Computed values

AuO2F6 [P-1], at 3 GPa / rev-vdW-DF2 / maximum site-projected spin moment 0.421 μB
Cs2KMoCl6 [Fm-3m] / DD-r2SCANH / maximum site-projected spin moment 2.351 μB